{"formula": "Cu2CdSiTe4", "sg": "Ama2", "case": "+2.25% shear deformation between [100] and [010]", "xc": "PBEsol+D3(BJ)", "hole conductivity effective mass (directional harmonic mean) [m_0]": 0.161}
{"formula": "C7H4BrNSe", "sg": "P21", "xc": "MS1", "remark": "doubtful", "hole conductivity effective mass (directional harmonic mean) [m_0]": 6.105}
{"formula": "sodium hydroselenide", "sg": "P21/m", "case": "+2.25% shear deformation between [001] and [010]", "xc": "TASK", "remark": "doubtful", "hole conductivity effective mass (directional harmonic mean) [m_0]": 0.938}
{"formula": "CsCrTe2", "sg": "R3m", "xc": "DFT (PBEsol)", "hole conductivity effective mass (directional harmonic mean) [m_0]": 1.780, "Hill shear modulus [GPa]": 20.98, "Young's modulus E in the Hill approximation [GPa]": 52.74, "elastic constant C11 [GPa]": 62.47, "elastic constant C12 [GPa]": 22.63, "elastic constant C13 [GPa]": 21.87}
{"formula": "C4H6N6O3", "sg": "C2/c", "case": "biaxial ε∥ = -2.4%, (001) plane", "xc": "r2SCAN+D3(BJ)", "remark": "doubtful", "hole conductivity effective mass (directional harmonic mean) [m_0]": 3.629}
{"formula": "ordered PbS0.2Se0.2Te0.6", "sg": "R3m", "xc": "DFT (r2SCAN)", "hole conductivity effective mass (directional harmonic mean) [m_0]": 0.667}
{"formula": "La2YBiO4Te2", "sg": "Amm2", "xc": "DFT (PBEsol)", "remark": "doubtful", "hole conductivity effective mass (directional harmonic mean) [m_0]": 0.636}
{"formula": "Cd3MnTe4", "sg": "R3m", "xc": "AM05", "hole conductivity effective mass (directional harmonic mean) [m_0]": 0.234, "maximum site-projected spin moment [Bohr magnetons]": 4.486}
{"formula": "C28H12F4N4O2S2", "sg": "P-1", "case": "under an applied pressure of 2 GPa", "xc": "DFT-LDA", "remark": "doubtful: the gap is so narrow that the bands may be inverted", "hole conductivity effective mass (directional harmonic mean) [m_0]": 1.192}
{"formula": "SiSSe", "sg": "P21/c", "case": "-1% uniaxial strain along [001]", "xc": "rMS-RPBEl", "remark": "doubtful", "hole conductivity effective mass (directional harmonic mean) [m_0]": 1.636}
{"formula": "GdY3Ga4O12", "sg": "Pm", "xc": "hybrid DFT (HSE06)", "hole conductivity effective mass (directional harmonic mean) [m_0]": 1.148, "maximum site-projected spin moment [Bohr magnetons]": 6.928}
{"formula": "C26H26S2", "sg": "P-1", "case": "under an applied pressure of 4 GPa", "xc": "rVV10", "remark": "doubtful", "hole conductivity effective mass (directional harmonic mean) [m_0]": 1.132}
{"formula": "ordered Ga0.2Al0.8As", "sg": "I-4m2", "case": "-1% uniaxial strain parallel to [110]", "xc": "DFT (r2SCAN)", "hole conductivity effective mass (directional harmonic mean) [m_0]": 0.274, "total energy per atom referenced to zero strain [meV/atom]": 0.593, "uniaxial stress σ (positive in tension) [GPa]": -0.806}
{"formula": "ScSb5Te9", "sg": "P3m1", "xc": "DFT-LDA", "remark": "doubtful: the gap is so narrow that the bands may be inverted", "hole conductivity effective mass (directional harmonic mean) [m_0]": 0.222}
{"formula": "Hf3Pt2NiSi3", "sg": "Imm2", "xc": "SCAN", "hole conductivity effective mass (directional harmonic mean) [m_0]": 0.787}
{"formula": "Ca6HfS8", "sg": "Fm-3m", "case": "+1.5% uniaxial strain parallel to [111]", "xc": "DFT (r2SCAN)", "hole conductivity effective mass (directional harmonic mean) [m_0]": 0.686, "total energy per atom referenced to zero strain [meV/atom]": 1.310, "uniaxial stress σ (positive in tension) [GPa]": 1.230}
{"formula": "ordered In0.125Ga0.625Al0.25P0.25As0.75", "sg": "Fmm2", "case": "biaxial ε∥ = -4.5%, (001) plane", "xc": "DFT (r2SCAN)", "hole conductivity effective mass (directional harmonic mean) [m_0]": 0.190, "total energy per atom referenced to zero strain [meV/atom]": 39.20, "mean in-plane normal stress in the tension-positive convention [GPa]": -6.425}
{"formula": "Ga4Al3P6As", "sg": "R3m", "xc": "DFT (r2SCAN)", "hole conductivity effective mass (directional harmonic mean) [m_0]": 0.337}
{"formula": "B3 beryllium telluride", "xc": "DFT (PBEsol)", "hole conductivity effective mass (directional harmonic mean) [m_0]": 0.274}
{"formula": "carbon dioxide phase I", "xc": "r2SCAN+D4", "remark": "doubtful", "hole conductivity effective mass (directional harmonic mean) [m_0]": 4.160}
{"formula": "CH7N7O4", "sg": "Pc", "xc": "rVV10", "remark": "doubtful: the cell isn't fully relaxed", "hole conductivity effective mass (directional harmonic mean) [m_0]": 4.504}
{"formula": "ordered In0.2Al0.8As0.2Sb0.8", "sg": "Imm2", "xc": "DFT (r2SCAN)", "hole conductivity effective mass (directional harmonic mean) [m_0]": 0.200}
{"formula": "Cs2TiF2Br2Cl2", "sg": "Fmmm", "xc": "DFT (r2SCAN)", "remark": "doubtful", "hole conductivity effective mass (directional harmonic mean) [m_0]": 1.418}
{"formula": "C3NH5Br", "case": "2D form", "xc": "hybrid DFT (HSE06)", "remark": "doubtful", "hole conductivity effective mass (directional harmonic mean) [m_0]": 4.549}